Computed values

a free-standing (-111) film of 6 cation layers cut from monoclinic (P21/c) ZrO2, with 2 H2O taken up on each face, doped with 1 Sr for Zr and 1 O vacancy per 44 Å² cell, dopants in the middle layers
functional: r²SCAN+rVV10
remark: not checked against measurements
mean effective coordination number (ECoN) of Sr: 6.4
average Sr–ligand distance in the first coordination shell: 2.451 Å
average Bader charge on the strontium atoms: 1.60 e
min. V_O–Sr spacing: 1.68 Å
mean bond-vector change far from the dopant atoms: 0.04 Å

freestanding (100)-oriented film of rocksalt MgO (Fm-3m, 7 cation layers thick), 3×3 cell, bare, 1 Sr_Mg per 79 Å² cell, dopants in the outermost cation layer
functional: r²SCAN+rVV10
remark: not checked against measurements
mean effective coordination number (ECoN) of Sr: 4.1
average Sr–ligand distance in the first coordination shell: 2.366 Å
average Bader charge on the strontium atoms: 1.56 e
mean bond-vector change far from the dopant atoms: 0.00 Å